α-cristobalite SiO2(101) with 4.9 single Si-OH groups per nm², reaction O-SiH2(NHtBu)* + O3 → O-SiH(NHtBu)(OOOH)* (oxidant's insertion; following O-H* + SiH2(NHtBu)2 → O-SiH2(NHtBu)* + tBuNH2; the grafted Si is bonded to one O of the surface), in-plane supercell area 1.63 nm² | RPBE//r2SCAN+rVV10 (remark: not checked against measurements; one determinant describes ozone poorly) | activation barrier (from the adsorbed state) 0.00 eV | transition-state energy (relative to the separated reactants) 0.13 eV | reverse barrier 3.00 eV | overall barrier (largest rise from any state to a later one) 0.13 eV
4H-silicon carbide, substitutional scandium on the silicon site adjacent to substitutional fluorine on the carbon site (ScSi–FC), charge-state-specific ground-state geometry | DFT-HSE06 (remark: its two charges lie on unlike sites or axes; not checked against measurements) | transition level above the valence band top at a hydrostatic volume change of -1.5% (+1/0) 1.622 eV | transition level above the valence band top at a hydrostatic volume change of +1.5% (+1/0) 1.570 eV | transition level above the valence band top at +2% biaxial strain in the (001) plane (+1/0) 1.820 eV | transition level above the valence band top at -1% strain under uniaxial stress along [100] in the most favourable orientation (+1/0) 1.408 eV | transition level above the valence band top at +1% strain under uniaxial stress along [100] in the most favourable orientation (+1/0) 1.610 eV
one-OH-one-H-per-dimer Si(100)-(2×1) with all OH on the same side of the row, etch step (*Si)2(*SiH)Si(OH) + HF(g) + HF(g) → (*Si)2SiF(OH) + *SiH2 + HF(g) (HF breaking the Si-Si dimer bond, with a second HF as the proton's relay), 1.18 nm² slab cell | HSE06-D3(BJ)//r2SCAN+rVV10 (remark: r2SCAN+rVV10 missed its lab check on barriers; a higher saddle may lie on the way; the surface is metastable, as it has a lower form) | activation barrier (from the adsorbed state) 2.12 eV | transition-state energy (relative to the separated reactants) 0.75 eV | reverse barrier (from the adsorbed products) 2.48 eV
bare NiAl(110), C atom (bonded to 2 C and O) of intact adsorbed phenol, coverage 1.08 per nm² | PBEsol ΔSCF on r2SCAN+rVV10 geometries (remark: its lab check passed, but had no case like this) | core-level C 1s binding energy (from the Fermi level, calibrated to one measured line) 286.34 eV